DFT results

| crystal | space group | method | theoretical band gap [eV] |
|---|---|---|---|
| Al1 Rb1 S2 | Ama2 | HSE | 4.18 |
| As2 Be1 Ge2 Mg1 P2 | C2 | DD-RSH-CAM | 1.42 |
| B1 Be2 F2 Fr1 O3 | R32 | r²SCAN | 6.18 |
| Sb2 Se3 Si2 Te3 | P1 | DD-r²SCANH | 1.12 |